{"compound": "MgCdSTe", "space_group": "R3m", "method": "DD-r2SCANH", "theoretical energy gap [eV]": 2.05}